orthorhombic AlY2Si (No. 38) by MACE-MPA-0 (machine-learned potential) => G_Hill 47.16 GPa, Hill Young's modulus E_H 115.3 GPa, Poisson's ratio (Hill) 0.222, longitudinal acoustic velocity (polycrystalline average) 5.649 km s⁻¹, shear sound speed (polycrystalline) 3.376 km s⁻¹, elastic-constant Debye temperature T_D 389.1 K
monoclinic Cd4Al2Sr3 (No. 12), lattice fixed to that of Sr3Al2Sn4 by PET-OMat-S (machine-learned potential) => G_Hill 15.36 GPa, Hill Young's modulus E_H 39.03 GPa, Poisson's ratio (Hill) 0.270, longitudinal acoustic velocity (polycrystalline average) 3.224 km s⁻¹, shear sound speed (polycrystalline) 1.808 km s⁻¹, elastic-constant Debye temperature T_D 192.6 K
trigonal Hg2Mg2SSe3 (No. 156) by PET-MAD-S 1.6 (machine-learned potential) => G_Hill 16.33 GPa, Hill Young's modulus E_H 44.04 GPa, C11 71.26 GPa, C12 40.41 GPa, C13 32.90 GPa, C33 80.26 GPa
tetragonal Al2Mo2Ti (No. 127) by PET-OMat-S (machine-learned potential) => G_Hill 87.47 GPa, Hill Young's modulus E_H 222.2 GPa, C11 247.7 GPa, C12 110.3 GPa, C13 116.7 GPa, C33 270.0 GPa